Computed values

| formula | space group | system | functional | remark | result |
|---|---|---|---|---|---|
| Rh5Fe | P4/mmm | at 10 GPa | optB88-vdW | not the ground state | electronic DOS in a window of about ±0.2 eV centered on the Fermi energy 1.222 states/eV per atom; DOS spin polarization near EF 4.46 %; maximum atom-resolved spin moment 2.275 μ_B |
| MoNb2AlC3 | R3m | - | DFT (PBEsol) | - | electronic DOS in a window of about ±0.2 eV centered on the Fermi energy 0.334 states/eV per atom |
| Fe6GaSi | P-6m2 | - | WC | - | electronic DOS in a window of about ±0.2 eV centered on the Fermi energy 0.712 states/eV per atom; DOS spin polarization near EF -20.52 %; maximum atom-resolved spin moment 2.119 μ_B |
| Hf3S2Te4 | P3m1 | - | TM | - | electronic DOS in a window of about ±0.2 eV centered on the Fermi energy 0.178 states/eV per atom |
| Zr2AgNi3In2 | P-4m2 | +3% uniaxial strain parallel to [001] | SOGGA11 | - | electronic DOS in a window of about ±0.2 eV centered on the Fermi energy 0.738 states/eV per atom; strain energy 2.005 meV atom⁻¹; σ_uniaxial (tensile > 0) 1.581 GPa |
| MgIrSn2 | Cmcm | -1.5% uniaxial strain parallel to [001] | MS-PBEl | - | electronic DOS in a window of about ±0.2 eV centered on the Fermi energy 0.284 states/eV per atom |
| CaMg2Ag4 | I4/mmm | - | PBEsol+D3 | doubtful | electronic DOS in a window of about ±0.2 eV centered on the Fermi energy 0.342 states/eV per atom |
| Ni3Sb | P63/mmc | at 5 GPa | LDA+SOC | - | electronic DOS in a window of about ±0.2 eV centered on the Fermi energy 0.745 states/eV per atom |